Computed values

Compound  Symmetry  Method  Result
Nb₂WRh  P4/mmm, tetragonal  r²SCAN  PDOS(EF) of niobium 4d orbitals per eV per atom of Nb 0.86; PDOS(EF) of tungsten 5d orbitals per eV per atom of W 0.31; PDOS(EF) of rhodium 4d orbitals per eV per atom of Rh 0.79
Ti₃TaCo₂  P4/mmm, tetragonal  r²SCAN  PDOS(EF) of titanium 3d orbitals per eV per atom of Ti 0.88; PDOS(EF) of tantalum 5d orbitals per eV per atom of Ta 0.58; PDOS(EF) of cobalt 3d orbitals per eV per atom of Co 0.21
ScMg5In2  Amm2  r²SCAN  PDOS(EF) of scandium 3d orbitals per eV per atom of Sc 1.14; PDOS(EF) of indium 5s orbitals per eV per atom of In 0.036; PDOS(EF) of indium 5p orbitals per eV per atom of In 0.38
V₈Ga₄CN₃  P3̄m1, trigonal  r²SCAN  PDOS(EF) of vanadium 3d orbitals per eV per atom of V 1.22; PDOS(EF) of gallium 4s orbitals per eV per atom of Ga 0.024; PDOS(EF) of gallium 4p orbitals per eV per atom of Ga 0.11; PDOS(EF) of carbon 2p orbitals per eV per atom of C 0.042; PDOS(EF) of nitrogen 2p orbitals per eV per atom of N 0.097
VW3Cr4  P4/mmm  r²SCAN  PDOS(EF) of vanadium 3d orbitals per eV per atom of V 0.36; PDOS(EF) of tungsten 5d orbitals per eV per atom of W 0.16; PDOS(EF) of chromium 3d orbitals per eV per atom of Cr 0.30
Mg₂Cu₃Al  P6₃/mmc, hexagonal  r²SCAN  PDOS(EF) of copper 3d orbitals per eV per atom of Cu 0.082; PDOS(EF) of aluminum 3p orbitals per eV per atom of Al 0.61
La₂Rh₄GeP₃  P4̄m2, tetragonal  r²SCAN  PDOS(EF) of lanthanum 5d orbitals per eV per atom of La 0.64; PDOS(EF) of lanthanum 4f orbitals per eV per atom of La 0.093; PDOS(EF) of rhodium 4d orbitals per eV per atom of Rh 0.62; PDOS(EF) of germanium 4s orbitals per eV per atom of Ge 0.077; PDOS(EF) of germanium 4p orbitals per eV per atom of Ge 0.33; PDOS(EF) of phosphorus 3p orbitals per eV per atom of P 0.36
MgIrCuSn  F-43m  r²SCAN  PDOS(EF) of iridium 5d orbitals per eV per atom of Ir 0.62; PDOS(EF) of copper 3d orbitals per eV per atom of Cu 0.094; PDOS(EF) of tin 5s orbitals per eV per atom of Sn 0.066; PDOS(EF) of tin 5p orbitals per eV per atom of Sn 0.44